Computed values

formula	symmetry	theory	lightness (L*)	a* value	CIE 1976 b* coordinate	chroma (C*_ab)
In₄Mg₄Sr	#137	r2SCAN meta-GGA	88	0.00	0.00	0.00
AuCaGa₂Pd	#119	r2SCAN meta-GGA	87	-5	11	12
RuTa₂V	#123	r2SCAN meta-GGA	77	2	0.00	2
CaNiSiSr	#160	r2SCAN+rVV10	76	5	1	5